| Compound | System | Theory | Remark | Initial-state contribution to the C 1s core-level shift relative to C bonded to 2 O and C in gas-phase CF3COOH [eV] |
|---|---|---|---|---|
| silylated SiO2 (α-cristobalite, (101) face) with 2.4 –OSi(CH₃)₃ and 2.4 residual OH per nm² | C atom (in a molecule with no bond to the surface; bonded to 2 O and C) of intact adsorbed CF3COOH, surface coverage 0.61 nm⁻² | r²SCAN ΔSCF on r²SCAN+rVV10 geometries | not checked against measurements; one of several forms of this termination; at best metastable, as a reacted form is lower | -0.25 |